B2 AuMg (Pm3̄m) was studied in DFT-PBEsol, where its lattice parameter a equals 3.256 Å, its mass per unit volume equals 10.64 g/cc, its avg. NN distance r_NN equals 2.820 Å, its shortest bond length from Au to its first coordination sphere equals 2.820 Å and its maximum distance from Au to its first-shell neighbors equals 2.820 Å. As measured, AuMg (Pm-3m) has a = 3.259 Å (CsCl type).
2H-tungsten diselenide (pressurized to 3 GPa) was studied in PBE+D3(BJ), where its lowest Γ-point phonon frequency excluding acoustic modes (imaginary reported as negative) equals 34.38 cm^-1.